Within r²SCAN, a Si vacancy with added 4 H near the interface of SiO2 on the polar faces of 4H-SiC (3.2 Å deep in 4H-SiC, interface 1, Si-face (0001) 4H-SiC/SiO<sub>2</sub>) (remark: one site in one model; the defect moves or rebonds away from this site; not checked against measurements) is found to have a passivation energy gain relative to 4 free H atoms (positive = bound), for charge 0 both with and without the added atoms of 16.22 eV and a binding energy (positive if bound) relative to 4 free H atoms (Fermi level at the VBM of 4H-SiC) of 13.83 eV.
a Si vacancy with added 4 H near the interface of SiO2 on Si(001) (model 3) (d<sub>int</sub> = 3.4 Å (in Si, from interface #1)) was studied in HSE06 (remark: one site in one model; includes a wider rearrangement of the stack; not checked against measurements), where its binding energy (positive if bound) relative to 4 free H atoms (Fermi level at the CBM of Si) equals 11.60 eV.